Calculated properties

ordered CaZn₁.₅Cd₀.₅GaAl (C2) by DFT-r2SCAN => D(E) averaged from about 0.4 eV below to about 0.4 eV above EF 0.316 states/eV per atom, highest Gamma-point phonon wavenumber of the calculated cell 280.8 cm-1, CaZn₂GaAl–CaCd₂GaAl mixing energy (Imm2 endmembers as reference) 12.69 meV/atom